Calculated properties

compound & symmetry & system & functional & shortest Rh–P separation, defect charge +2 [Å] & displacement of Rh from the lattice site in charge state +2 [Å] & shortest Rh–P separation, defect charge 0 [Å] & displacement of Rh from the lattice site in charge state 0 [Å] & shortest Rh–P separation, defect charge -1 [Å] & displacement of Rh from the lattice site in charge state -1 [Å] \\
\hline
zinc blende indium phosphide & F$\bar{4}$3m & rhodium replacing indium (Rh$_\text{In}$) & DD-RSH-CAM & 2.27 & 0.07 & 2.29 & 0.21 & 2.39 & 0.05 \\